formula & symmetry & method & computed E_g [eV] \\
\hline
Hf₂Ta₂O₉ & P-1, triclinic & HSE06 & 4.57 \\
BaPbHfO₄ & Pnma, orthorhombic & HSEsol & 3.59 \\